Calculated properties

Calculations on P21/c NdPO4(010) on Fd-3m Si(111), fit 2 with r2SCAN+rVV10 with HSE06 band edges (remark: 4f levels left out) yield a valence offset (film less substrate) of -3.78 eV and a conduction offset (film less substrate) of 2.62 eV.
With r2SCAN+rVV10 with HSE06 band edges, we obtain for the monoclinic In2Ge2O7 (010)/tetragonal GeO2 (100) interface a valence offset (film less substrate) of 0.433 eV and a conduction offset (film less substrate) of 0.561 eV.